First-principles data

[transition-state theory on r2SCAN+rVV10] amorphous SiO2 with 4.1 OH per square nanometre, following O-H* + MoOCl4 → O-MoOCl3* + HCl, reaction MoOCl3* + H2 → MoHCl3(OH)*, 1.45 nm² cell, gas at 10 Pa (remark: not checked against measurements; one patch of a glass that a learned potential made; the product can fall back, so it assumes a further step that takes 1 s; the slab has a lower form; with estimated vibrations): log10 of the net rate per site in s⁻¹, ignoring competing reactions (150 °C) = -24.6, log10 of the net rate per site in s⁻¹, ignoring competing reactions (250 °C) = -22.1, log10 of the net rate per site in s⁻¹, ignoring competing reactions (350 °C) = -20.4, log10 of the net rate per site in s⁻¹, ignoring competing reactions (450 °C) = -19.1
[transition-state theory on r2SCAN+rVV10] clean Ru(0001), reaction [C4H9S]* + Hf(MeCp)2Me(OMe) → Me* + [C4H9S]Hf(MeCp)2(OMe) (Hf(MeCp)2Me(OMe) = methoxo(methyl)bis(methylcyclopentadienyl)hafnium) at a full inhibitor layer of butanethiol (bound by BuSH → C4H9S* + ½ H2; 5.7 per nm²), 1.57 nm² cell, gas at 10 Pa (remark: not checked against measurements; an inhibitor lifts off the surface, over an unknown barrier; from a constrained structure, not a true saddle; the final products' energy is unknown; with estimated vibrations): log10 of the net rate per site in s⁻¹, ignoring competing reactions (150 °C) = -77.7, log10 of the net rate per site in s⁻¹, ignoring competing reactions (250 °C) = -63.7, log10 of the net rate per site in s⁻¹, ignoring competing reactions (350 °C) = -54.2
[transition-state theory on rev-vdW-DF2//r2SCAN+rVV10] amorphous Si3N4 with 4.3 F and 4.3 NH per nm², reaction F* + BuSH → SBu* + HF (BuSH = butanethiol), 1.16 nm² cell, gas at 10 Pa (remark: this method missed its lab check on sticking probabilities; its edge-sharing tetrahedra may be unusually reactive; one patch of a glass that a learned potential made; the slab has a lower form): log10 of the net rate per site in s⁻¹, ignoring competing reactions (150 °C) = -14.6, log10 of the net rate per site in s⁻¹, ignoring competing reactions (250 °C) = -12.1, log10 of the net rate per site in s⁻¹, ignoring competing reactions (350 °C) = -10.3, log10 of the net rate per site in s⁻¹, ignoring competing reactions (450 °C) = -9.1
[transition-state theory on HSE06-D3(BJ)//r2SCAN+rVV10] amorphous HfO2 surface with an OH density of 6.7 nm⁻², reaction [C6H6N]* + HfCp(NMe2)3 → NMe2* + [C6H6N]Hf(C5H5)(NMe2)2 (HfCp(NMe2)3 = (cyclopentadienyl)tris(dimethylamido)hafnium) at a full inhibitor layer of aniline (bound by aniline + OH* → C6H6N* + H2O; 4.2 per nm²), 1.19 nm² cell, gas at 10 Pa (remark: not checked against measurements; from a constrained structure, not a true saddle; one patch of a glass that a learned potential made; the final products' energy is unknown; with estimated vibrations): log10 of the net rate per site in s⁻¹, ignoring competing reactions (150 °C) = -42.6, log10 of the net rate per site in s⁻¹, ignoring competing reactions (250 °C) = -35.8, log10 of the net rate per site in s⁻¹, ignoring competing reactions (350 °C) = -31.2
[transition-state theory on r2SCAN+rVV10] bare TiN(100) surface, reaction Mo(PhEt)2 → Mo(PhEt)* + PhEt* (Mo(PhEt)2 = bis(ethylbenzene)molybdenum) at a full inhibitor layer of acetic acid (bound by AcOH → C2H3O2* + ½ H2; 5.6 per nm²), less one molecule per cell,, 1.78 nm² cell, gas at 10 Pa (remark: not checked against measurements; a by-product's leaving isn't counted; a spectator ligand has slipped on or left its metal; from a constrained structure, not a true saddle; with estimated vibrations): log10 of the net rate per site in s⁻¹, ignoring competing reactions (150 °C) = -22.6, log10 of the net rate per site in s⁻¹, ignoring competing reactions (250 °C) = -18.6, log10 of the net rate per site in s⁻¹, ignoring competing reactions (350 °C) = -15.9
[transition-state theory on r2SCAN+rVV10] amorphous Al2O3 surface with an OH density of 7.2 nm⁻², reaction O-[C4H12NSi]* + MoOF4 → O-MoOF3* + [C4H12NSi]F at a full inhibitor layer of bis(dimethylamino)dimethylsilane (bound by SiMe2(NMe2)2 + H* → SiC4H12N* + C2H7N; 1.8 per nm²), 1.11 nm² cell, gas at 10 Pa (remark: not checked against measurements; from a constrained structure, not a true saddle; one patch of a glass that a learned potential made; other bonds change too; the slab has a lower form; with estimated vibrations): log10 of the net rate per site in s⁻¹, ignoring competing reactions (250 °C) = -4.2, log10 of the net rate per site in s⁻¹, ignoring competing reactions (400 °C) = -3.1, log10 of the net rate per site in s⁻¹, ignoring competing reactions (550 °C) = -2.6
[transition-state theory on optB88-vdW//r2SCAN+rVV10] bare W(110), reaction [Cl]* + Hf(NMe2)4 → NMe2* + [Cl]Hf(NMe2)3 (Hf(NMe2)4 = tetrakis(dimethylamido)hafnium) at a full inhibitor layer of chlorotrimethylsilane (bound by SiMe3Cl → SiC3H9* + Cl*; 2.0 per nm²), 1.48 nm² cell, gas at 10 Pa (remark: not checked against measurements; from a constrained structure, not a true saddle; with estimated vibrations): log10 of the net rate per site in s⁻¹, ignoring competing reactions (150 °C) = -9.5, log10 of the net rate per site in s⁻¹, ignoring competing reactions (250 °C) = -9.0, log10 of the net rate per site in s⁻¹, ignoring competing reactions (350 °C) = -8.6
[transition-state theory on optB88-vdW//r2SCAN+rVV10] amorphous WO3 surface bearing 4.1 OH groups per square nanometer, a model of the native oxide on W metal, reaction O-[C3H9Si]* + HfCl4 → O-HfCl3* + [C3H9Si]Cl at a full inhibitor layer of (dimethylamino)trimethylsilane (bound by SiMe3(NMe2) + H* → SiC3H9* + C2H7N; 2.7 per nm²), less one molecule per cell,, 1.46 nm² cell, gas at 10 Pa (remark: not checked against measurements; one patch of a glass that a learned potential made; with estimated vibrations): log10 of the net rate per site in s⁻¹, ignoring competing reactions (150 °C) = -11.1, log10 of the net rate per site in s⁻¹, ignoring competing reactions (250 °C) = -8.8, log10 of the net rate per site in s⁻¹, ignoring competing reactions (350 °C) = -7.5
[transition-state theory on r2SCAN+rVV10] wurtzite-type CoO(0001) surface with a bridging OH coverage of 5.7 nm⁻² (model of the native oxide of Co), reaction OH* + BuPO3H2 → O2P(OH)Bu* + H2O (BuPO3H2 = butylphosphonic acid), 1.40 nm² cell, gas at 10 Pa (remark: this method missed its lab check on sticking probabilities; an upper limit; no saddle was found; with estimated vibrations): log10 of the net rate per site in s⁻¹, ignoring competing reactions (150 °C) = 4.3, log10 of the net rate per site in s⁻¹, ignoring competing reactions (250 °C) = 4.3, log10 of the net rate per site in s⁻¹, ignoring competing reactions (350 °C) = 4.3, log10 of the net rate per site in s⁻¹, ignoring competing reactions (450 °C) = 4.2
[transition-state theory on HSE06-D3(BJ)//r2SCAN+rVV10] Cu2O(100) with 5.6 bridging OH per 100 Å² (model for the native oxide on copper), reaction O-[C4H12NSi]* + Hf(NMe2)4 → O-Hf(NMe2)3* + [C4H12NSi]NMe2 (Hf(NMe2)4 = tetrakis(dimethylamido)hafnium) at a full inhibitor layer of bis(dimethylamino)dimethylsilane (bound by SiMe2(NMe2)2 + H* → SiC4H12N* + C2H7N; 1.4 per nm²), 1.43 nm² cell, gas at 10 Pa (remark: not checked against measurements; a higher saddle may lie on the way; an unconfirmed saddle; other bonds change too; with estimated vibrations): log10 of the net rate per site in s⁻¹, ignoring competing reactions (150 °C) = -17.5, log10 of the net rate per site in s⁻¹, ignoring competing reactions (250 °C) = -15.2, log10 of the net rate per site in s⁻¹, ignoring competing reactions (350 °C) = -13.6
[transition-state theory on rev-vdW-DF2//r2SCAN+rVV10] clean Mo(110), reaction Mo(MeCp)(CO)2(NO) → O* + C8H7MoNO2* (Mo(MeCp)(CO)2(NO) = dicarbonyl(methylcyclopentadienyl)(nitrosyl)molybdenum) at a full inhibitor layer of acetylacetone (enol) (bound by Hacac → C5H7O2* + ½ H2; 3.3 per nm²), less one molecule per cell,, 1.54 nm² cell, gas at 10 Pa (remark: not checked against measurements; a spectator ligand has slipped on or left its metal; from a constrained structure, not a true saddle; with estimated vibrations): log10 of the net rate per site in s⁻¹, ignoring competing reactions (150 °C) = 2.9, log10 of the net rate per site in s⁻¹, ignoring competing reactions (250 °C) = 1.5, log10 of the net rate per site in s⁻¹, ignoring competing reactions (350 °C) = 0.6
[transition-state theory on r2SCAN+rVV10] clean Cu(111), reaction Hf(NMe2)4 → C8H23HfN4* + H* (by C-H scission; Hf(NMe2)4 = tetrakis(dimethylamido)hafnium) at a full inhibitor layer of (dimethylamino)dimethyl(octyl)silane (bound by SiMe2(nOct)(NMe2) → SiC12H28N* + ½ H2; 1.3 per nm²), less one molecule per cell,, 1.48 nm² cell, gas at 10 Pa (remark: not checked against measurements; assumes that the H is carried off; with estimated vibrations): log10 of the net rate per site in s⁻¹, ignoring competing reactions (150 °C) = 0.9, log10 of the net rate per site in s⁻¹, ignoring competing reactions (250 °C) = -0.2, log10 of the net rate per site in s⁻¹, ignoring competing reactions (350 °C) = -1.0